{"compound": "Si(111):H (1 H per top Si) after H → F exchange at 2.6 sites/nm²", "system": "recoil ejection of SiF from the surface, whole SiF group kicked along the outward surface normal, 3 Si–Si bonds to the surface, group's Si atom 1.62 Å below the topmost atom, 1.15 nm² cell, 0 K", "method": "RPBE on r2SCAN geometries", "remark": "the same calculation in r2SCAN missed its lab check on differences between elements' cohesive energies", "ΔE for removal of neutral SiF to infinity (all atoms frozen) [eV]": 5.37}